Computed values

Within rSCAN, Pd<sub>Al</sub> (site 1 of 2) in D022 vanadium trialuminide (1 in 27) (remark: doubtful: it includes the strain energy of another functional's geometry) is found to have a substitution energy of 0.4 eV.